When NiCu3Ag2 (space group P-3m1, #164) is calculated with MACE-MPA-0 (machine-learned potential), the volume per atom is 14.0 Å^3/atom.